Computed values

Compound, Space group, Method, Remark, ΔEf [eV per atom]
Co4RhAl5, P4/mmm, PBEsol, -, -0.71
triclinic C₁₀H₆Br₂AgI₄N₂, P1̄, rVV10, "doubtful: a missing or small moment may come from starting with too little spin, or none", -0.07
orthorhombic Hf₂SnBaO₆, Pmm2, LDA, doubtful: it includes the strain energy of another functional's geometry, -3.24
trigonal Re₂NbS₃Se₃, P3m1, SCAN+rVV10, doubtful: it includes the strain energy of another functional's geometry, -0.49
cubic RhCa₂, Fm3̄m, AM05, doubtful: it includes the strain energy of another functional's geometry, -0.10
tetragonal NbZr₂HfSe₈, I4/mmm, PBEsol, -, -0.84
orthorhombic Ni₃Pd₂CoGeSi₅, Pmm2, r2SCAN, -, -0.33
monoclinic CrTiP₈, C2, MS-PBEl, doubtful: it includes the strain energy of another functional's geometry, -0.33
Ba3Al2Ge2, Immm, PBEsol, -, -0.51
tetragonal Al₅FeNi₄, P4/mmm, MACE-MPA-0 (machine-learned potential), -, -0.60
tetragonal InAuGeS₄, I4̄, WC, -, -0.32
trirutile-type Ta₂NiO₆, -, WC, doubtful: it includes the strain energy of another functional's geometry, -2.39